Computed values

With RPBE ΔSCF on r2SCAN+rVV10 geometries, we obtain for a surface Ru atom (bonded to H and 9 Ru; level with the adsorbate-free surface's top heavy atom; one of 2 alike) beside the adsorbed product of the step NH2* → NH* + H* (earlier: NH2 is adsorbed alone) on adsorbate-free Ru (0001) facet (coverage 0.99 × 10¹⁴ cm⁻²) (remark: the product may have lower forms) a Ru 3d5/2 binding energy (referenced to the Fermi level, calibrated to one measured line) of 279.72 eV and a Ru 3d5/2 chemical shift referenced to the substrate's own Ru 3d5/2 line of -0.28 eV.